Computed values

Formula	Space group	System	observed	Method	Remark	Result
CsKCd2Sb2	P-3m1	(11-20) surface, 7.2 Å film	-	DFT-HSE06	-	electron affinity χ 3.00 eV
Ti₂MoCu	P4/mmm	(110) surface, 4.5-Å-thick slab	-	DFT-PBEsol	-	electronic density of states near the Fermi level (within about 0.2 eV) 0.931 states/eV per atom
Ir₈Rh₂Co	C2/m	(001) surface, 5.8-Å-thick slab	-	BLYP	doubtful	electron work function 4.32 eV
graţianite (MnBi₂S₄)	-	-	-	DFT-r2SCAN	not the ground state	maximum local spin moment 4.483 μB
ordered Mg₀.₂₅Hg₀.₂₅Zn₀.₅Te	I4̄	-	-	DFT-HSE06	-	C44 25.02 GPa; Poisson's ratio from the Hill-averaged bulk and shear moduli 0.311; polycrystalline longitudinal elastic wave velocity vl 3.449 km/s; polycrystalline transverse sound velocity 1.807 km/s; elastic-constant Debye temperature TD 190.2 K
Hf₃Rh₂Al₃	P6̄2m	Hᵢ⁰, 24-site supercell	-	rMS-RPBEl	-	electronic density of states near the Fermi level (within about 0.4 eV) 0.443 states/eV per atom
TaOs	C2/c	-	-	DFT-PBEsol	-	atomic volume 15.8 Å^3/atom
Nb₃IrPt₂	P4/mmm	-	-	DFT-r2SCAN	-	formation energy -0.68 eV/atom
PdGeS₂Se	C2/m	-	-	DFT-HSE06	-	calculated largest Eg near the Fermi energy 2.054 eV; calculated ε(lowest unoccupied) − ε(highest occupied) 2.054 eV
Rb₂NaLaF₆	I4/m	(100) surface, 9.5-Å-thick slab	-	DFT-PBEsol	-	γ_surf 0.44 J m-2
Mn₄FeCo₃Al₄	I4mm	-	-	N12	-	electronic density of states near the Fermi level (within about 0.4 eV) 0.828 states/eV per atom; spin polarisation near the Fermi level -11.61 %; maximum local spin moment 2.132 μB; MnFeAl–MnCoAl mixing energy (P4/nmm endmembers as reference) -14.48 meV atom⁻¹
Ga2Al2PAs3	Cm	neutral Ga vacancy (site 3 of 3), 32-atom cell, from the pure elements	-	r2SCAN+D3(BJ)-ATM	-	energy of formation 4.25 eV
ordered Mo₀.₅W₀.₅O₃	P1	-	-	N12	doubtful	CBM effective mass 0.90 m₀
YSc₅S₆	C2/m	Nᵢ⁰, vs. pure elements, 36 atoms/cell	-	vdW-DF3-opt1	doubtful: it includes the strain energy of another functional's geometry	energy of formation -0.22 eV
BaAl2O4	P6322	Sc substituting for Al, 1 in 12	undoped BaAl2O4 (P63): band gap = 5.8 eV (approximate)	DFT (LDA)	-	calculated largest Eg near the Fermi energy 3.858 eV; calculated ε(lowest unoccupied) − ε(highest occupied) 3.858 eV
Y₆Al₂O	Fm3̄m	Ge_{Al}, 25% Ge doping	-	TM	-	electronic density of states near the Fermi level (within about 0.4 eV) 0.939 states/eV per atom